According to GGA-PBE, the (100) orthorhombic ordered W0.5Mo0.5 surface (space group Cmmm) (6.3-Å-thick slab) has a density of states within about 0.2 eV of the Fermi energy of 1.215 states/eV per atom.
According to GGA-PBEsol, the (11-20) trigonal Ti2C surface (space group R-3m) (7.7-Å-thick slab) has a density of states within about 0.2 eV of the Fermi energy of 1.018 states/eV per atom.
At the GGA-PBE level, the (11-20) hexagonal NiPt surface (space group P-6m2) (6.8-Å-thick slab) shows a density of states within about 0.2 eV of the Fermi energy of 1.509 states/eV per atom, a near-E_F spin polarization of -55.40 % and a maximum atom-resolved spin moment of 0.860 μ_B.
At the GGA-PBEsol level, the (10-10) face of lithium-intercalated graphite (LiC6) (3.7-Å-thick slab) shows a density of states within about 0.2 eV of the Fermi energy of 0.181 states/eV per atom.
At the PBE+D3(BJ) level, a sheet of monoclinic FeCoO4 (space group P2/m) (thickness 1 layer) shows a density of states within about 0.2 eV of the Fermi energy of 0.573 states/eV per atom, a near-E_F spin polarization of -95.05 % and a maximum atom-resolved spin moment of 2.047 μ_B.
At the GGA-PBE level, the (11-20) trigonal NbVN2 surface (space group P3m1) (4.6-Å-thick slab) shows a density of states within about 0.2 eV of the Fermi energy of 0.469 states/eV per atom.
According to r²SCAN, the (100) tetragonal Ni3Fe surface (space group I4/mmm) (7.0-Å-thick slab) has a density of states within about 0.2 eV of the Fermi energy of 0.855 states/eV per atom, a near-E_F spin polarization of -66.58 % and a maximum atom-resolved spin moment of 3.218 μ_B.
According to GGA-PBEsol, the (010) monoclinic WGeSi surface (space group Cm) (9.2-Å-thick slab) has a density of states within about 0.2 eV of the Fermi energy of 0.572 states/eV per atom.